Calculated properties

- polar orthorhombic HfO₂ (space group Pca2_1) with 6.25% of the cations replaced by Sr and 12.5% by Ta, fully relaxed, single Hf₂₆Ta₄Sr₂O₆₄ SQS: r2SCAN+rVV10 density 10.142 g/cm³, effective polar phonon frequency 288 cm-1
- Ru(0001), with a quarter layer of O in hcp hollows (2×2), band of the umbrella of CH3 bonded to N (mixed with the antisymmetric deformation of CH3 bonded to N; 7 modes per cell) at the reacting site after the step Hf(NMe2)4 → Hf(NMe2)3* + NMe2*, 1.0 nm² cell: rev-vdW-DF2 (remark: not checked against measurements; the product may have lower forms) infrared intensity (per cell, field normal to the surface) 0.9 km/mol
- (111) facet of In₂O₃ in the bixbyite structure, hydroxylated to 3.4 bridging OH per nm², surface In atom (bonded to 5 O; 1.4 Å below the adsorbate-free surface's top heavy atom) beside the adsorbed product of the step O-InMe2* + O3 → O-InMe(CH2-OOOH)* (earlier: InMe3 binds at O-H and loses Me as CH4), surface coverage 0.56 nm⁻²: HSE06 ΔSCF on r2SCAN+rVV10 geometries (remark: its lab check passed, but had no case like this; the product may have lower forms) core-level In 3d5/2 binding-energy shift (relative to the substrate's own line) 0.44 eV
- bare GaSb(110), reaction Te (adatom) + Sb (top layer) → Te (top layer) + Sb (adatom) (an adatom's exchange into the top layer), A = 1.58 nm² per surface cell: transition-state theory on rev-vdW-DF2//r2SCAN+rVV10 (remark: not checked against measurements) log10 of the rate constant of crossing the barrier in s⁻¹ (400 °C) 7.9, log10 of the rate constant of crossing the barrier in s⁻¹ (550 °C) 8.8, log10 of the rate constant of crossing the barrier in s⁻¹ (700 °C) 9.4
- (0001) surface of β-Si₃N₄ bearing 6.0 NH₂ and 6.0 NH per square nanometer, band of the Si-N stretch of NH2 bonded to Si (2 modes per cell) at the reacting site after the step N-H* + HfCp(NMe2)3 → N-Hf(C5H5)(NMe2)2* + HNMe2, in-plane cell area of 1.5 nm²: r2SCAN+rVV10 (remark: the product may have lower forms) mean length of the stretching bonds 1.722 Å, Cartesian force constant between the bond's two atoms (along the bond) 20.7 eV/Å², share of the named motion in the band 78 %
- O vacancy near the interface of amorphous Al₂O₃ on monolayer MoS₂, 6.3 Å deep in the a-Al₂O₃ layer measured from interface 2, bonded to 3 Al: HSE06+D3(BJ) (remark: one site in one model) net spin moment (charge state +2) 0.00 μB, shortest distance across the vacancy, Al-Al (charge state +2) 3.22 Å
- formation of Al(CH₃)₂* and Cl* from Al(CH₃)₂Cl* on the Al/Ir-terminated IrAl(110) slab at an initial coverage of 15.6 Ir* per nm², in-plane cell area 1.02 nm²: r2SCAN+rVV10//rev-vdW-DF2 (remark: the same calculation in rev-vdW-DF2 missed its lab check on clean surfaces' barriers; a bond is so stretched that an adsorbate may be little more than its pieces; an adsorbed state may be short-lived; it may split as it lands; the barrier may be far too high, as the path may not begin at the reactant's lowest pose) activation barrier from the adsorbed reactant 0.60 eV
- rock salt MgO, Li_Mg-Ga_Mg pair, charge -1, spin 1/2, about C2v symmetry, nucleus: Mg with 6 O at 2.02 to 2.11 Å, 4.36 Å from the atom with the most spin, mean of 2 alike: HSE (remark: this charge is never the stable one; the isotropic part lacks core polarization) isotropic ²⁵Mg hyperfine coupling a -7.62 MHz, axial ²⁵Mg hyperfine coupling b (A∥ = a + 2b) -0.34 MHz
- aqueous conversion of [Zr(HPO4)(OH)(H2O)4]⁺ (pentagonal bipyramidal, singlet, ligand bound by 2 phosphoryl O, protonated at phosphoryl O) to [Zr(HPO4)(OH)(H2O)5]⁺ (dodecahedral, singlet, ligand bound by 2 phosphoryl O, protonated at phosphoryl O), balanced by liquid water; ligand, in any protonation state: phosphate: r2SCAN-D4/SMD//B3LYP-D4 with no outer waters (remark: not checked against measurements) standard Gibbs energy change at 25 °C 15.9 kJ/mol
- single Ru atom adsorbed on Ag(111) at a biaxial strain of −1.5%: GGA-PBEsol (remark: not checked against measurements) hopping diffusion barrier in the easiest direction 0.026 eV
- reaction SiH₃CH₃* → SiH₂CH₃* + H* on Ni/Si-terminated NiSi(111) with 1.9 dmap (1-dimethylamino-2-propoxide) per nm² preadsorbed, 1.54 nm² cell, dmap: 1-dimethylamino-2-propoxide: RPBE//rev-vdW-DF2 (remark: the layer rearranges into a lower form than its reference; the layer has a lower arrangement that the search missed; the saddle has no imaginary mode on a rigid slab; the barrier may be too low, as DFT didn't follow the whole path) reverse activation barrier from the separately adsorbed products 1.49 eV
- gaseous MnI(CO), name: carbonyliodomanganese: G0W0@ωB97X-D3(BJ)//ωB97X-D3(BJ) (remark: not checked against measurements) binding energy of occupied level 7 (counted from the highest, with levels of like energy grouped) 10.5 eV, binding energy of occupied level 8 (counted from the highest, with levels of like energy grouped) 11.1 eV, binding energy of occupied level 9 (counted from the highest, with levels of like energy grouped) 11.2 eV, binding energy of occupied level 10 (counted from the highest, with levels of like energy grouped) 12.0 eV, binding energy of occupied level 11 (counted from the highest, with levels of like energy grouped) 12.0 eV, binding energy of occupied level 12 (counted from the highest, with levels of like energy grouped) 15.7 eV
- HfZrO₄ (Pc), W_Hf-N_O pair, polar orthorhombic phase, Hf and Zr in alternate (001) planes, charge -1, spin 1, on the O site with 2 Hf and 2 Zr at a mean 2.19 Å, about C1 symmetry, nucleus: W with 1 N at 2.05 Å and 6 O at 2.06 to 2.30 Å, part of the defect and with the most spin: DD-PBE0 on HSE06 geometries (remark: transition-metal guests' couplings missed their lab check; the orbital term is left out, and may be large; the isotropic part lacks core polarization) axial ¹⁸³W hyperfine coupling b (A∥ = a + 2b) 8.70 MHz
- amorphous 1:2:1 indium-gallium-zinc oxide, H atom (neighbours Zn at 1.68 Å (which has 3 O), In at 1.98 Å (5 O); nearest O at 2.80 and 2.84 Å) at an O vacancy holding one H (charge -1; as H on metal; the missing O was bonded to 2 In, 1 Ga and 1 Zn; nearest metals Zn at 1.9 Å, In at 2.3 Å, In at 2.3 Å, Ga at 2.5 Å and In at 3.4 Å): LAK on r2SCAN geometries (remark: such values missed their lab check, which had only other elements; a learned potential made the glass; it may ionize in a larger cell; metals trap two of the electrons, and in HSE06 such forms are almost never as stable as charge +1) quadrupole coupling C_Q of ²H 0.049 MHz, field-gradient asymmetry η 0.64
- gaseous SnCl2(NHMe2), name: dichloro(dimethylamine)tin: binary-encounter-Bethe (BEB) theory on G0W0 levels//ωB97X-D3(BJ) (remark: this method missed its lab check) peak total electron-impact ionization cross section 20.1 Å²
- bare (0001)-oriented slab of hexagonal La₂O₃, surface O atom (bonded to 3 La, and to B of the adsorbate; 0.1 Å above the adsorbate-free surface's top heavy atom) beside reacted B2H6 (rearranged), surface coverage 0.83 nm⁻²: r2SCAN ΔSCF on r2SCAN+rVV10 geometries (remark: its lab check passed, but had no case like this; the substrate's O line converged slowly; other products may be lower) initial-state part of the O 1s shift (relative to the substrate's own line) 0.93 eV